Calculated properties

With RPA+rSE@PBEsol//r²SCAN+rVV10, we obtain for AlMe2Cl adsorbed on β-Si3N4(0001) with 6.0 OH and 6.0 NH per nm² (coverage 0.67 per nm², intact) (remark: not checked against measurements; counts from the monomer, though the vapour can be largely dimers; the surface is metastable, as it has a lower form; a bond of the surface opens) an adsorption energy, defined as E(adsorbate/surface) − E(surface) − E(free adsorbate) of -1.52 eV.
With RPBE//rev-vdW-DF2, we obtain for Al(C2H5)I2(ads) on Al3Ta(110) with Al termination (remark: the same calculation in rev-vdW-DF2 missed its lab check) an energy of adsorption (negative = exothermic) of -1.11 eV and a formation energy relative to Al(s), CH4(g), HI(g) and H2(g) of -1.43 eV.
Calculations on SiF3I(ads) on Mo3Si(110) with Si termination with optB88-vdW//rev-vdW-DF2 (remark: the same calculation in rev-vdW-DF2 missed its lab check) yield an energy of adsorption (negative = exothermic) of -0.55 eV and a formation energy ΔEf with respect to gaseous HF, SiH4, HI and H2 of -5.15 eV.
With r²SCAN+rVV10, we obtain for SiMeCl3 adsorbed on Si(100)-(2×1), with one Cl on each dimer atom (intact molecule, surface coverage 0.85 nm^-2) (remark: not checked against measurements) an adsorption energy, defined as E(adsorbate/surface) − E(surface) − E(free adsorbate) of -0.30 eV.
Calculations on toluene adsorbed on hydroxylated α-Al2O3(0001), with 15.3 bridging OH per nm² (coverage 0.73 per nm², intact) with RPBE-D3//r²SCAN+rVV10 (remark: not checked against measurements) yield an adsorption energy, defined as E(adsorbate/surface) − E(surface) − E(free adsorbate) of -0.67 eV.
Calculations on the HI/Ru(0001) adsorption system with rev-vdW-DF2 (remark: this method missed its lab check; some starts fell apart, so it may be short-lived) yield an energy of adsorption (negative = exothermic) of -0.78 eV.
Calculations on methanol vapor adsorbed on unpassivated W(110) (intact molecule, surface coverage 0.88 nm^-2) with RPA@PBEsol//r²SCAN+rVV10 (remark: not checked against measurements) yield an adsorption energy, defined as E(adsorbate/surface) − E(surface) − E(free adsorbate) of -0.82 eV.
With rev-vdW-DF2, we obtain for adsorbed O2 on Rh(111) with preadsorbed O at 9.9 atoms/nm² (1.01 nm² surface supercell) (remark: this method missed its lab check on clean surfaces; the layer rearranges into a higher form than its reference, and a lower one may exist; the search may have missed a lower arrangement of the layer) an energy of adsorption (negative = exothermic) of -0.42 eV.
With r²SCAN+rVV10//rev-vdW-DF2, we obtain for atomic Cl adsorbed on Mo(321) precovered with 16.2 Si per nm² (1.11 nm² cell) (remark: the same calculation in rev-vdW-DF2 missed its lab check on clean surfaces; the surface itself rearranges) an energy of adsorption (negative = exothermic) of -3.39 eV and a ΔE_ads relative to the clean surface (positive = weaker adsorption) of 1.51 eV.
Calculations on N2H4 adsorbed on a free monolayer of h-BN (coverage 0.74 per nm², intact) with HSE06-D3//r²SCAN+rVV10 (remark: not checked against measurements) yield an adsorption energy, defined as E(adsorbate/surface) − E(surface) − E(free adsorbate) of -0.22 eV.
Calculations on Mo(CO)6 on an initially clean TiO2(101) surface, anatase polymorph (intact molecule, surface coverage 0.86 nm^-2) with RPBE-D3//r²SCAN+rVV10 (remark: not checked against measurements) yield an adsorption energy, defined as E(adsorbate/surface) − E(surface) − E(free adsorbate) of -0.55 eV.
With RPBE-D3//r²SCAN+rVV10, we obtain for InMe3 adsorbed on 4H-SiC(0001), with one H on each top Si atom (coverage 1.02 per nm², intact) (remark: not checked against measurements) an adsorption energy, defined as E(adsorbate/surface) − E(surface) − E(free adsorbate) of -0.42 eV.